DFT results

Task: estimate the r2SCAN meta-GGA result for a nearest-neighbor Zr_Hf–Liᵢ pair in monoclinic HfO₂ (remark: some electrons of Zr_Hf–Li_i(-1) may be the host's own; some electrons of Li_i(-1) may be the host's own).
Answer: binding energy (positive if they attract) (Zr_Hf(0) + Li_i(-1) → Zr_Hf–Li_i(-1)) 0.33 eV

Task: estimate the HSE06 hybrid DFT result for Ga on Si's site next to Zr on Si's site in α-quartz SiO2 (P3221) (remark: the host may rearrange around Ga_Si–Zr_Si(+1)).
Answer: binding energy (positive if they attract) (Fermi level at the valence band's top) 0.28 eV

Task: estimate the HSE06 hybrid DFT result for Cl on O's site next to Mg on Zr's site in monoclinic ZrO2 (P21/c).
Answer: binding energy (positive if they attract) (Cl_O(+1) + Mg_Zr(-2) → Cl_O–Mg_Zr(-1)) 1.66 eV and binding energy (positive if they attract) (Cl_O(0) + Mg_Zr(-2) → Cl_O–Mg_Zr(-2)) 1.33 eV

Q: What does PBE0 give for a nearest-neighbor C_O–Cuᵢ pair in alpha-Al₂O₃ (remark: C_O–Cu_i(+4) may not be converged; a level of C_O–Cu_i may be missing)?
A: The binding energy (positive if they attract) (C_O(+2) + Cu_i(+2) → C_O–Cu_i(+4)) is 0.29 eV.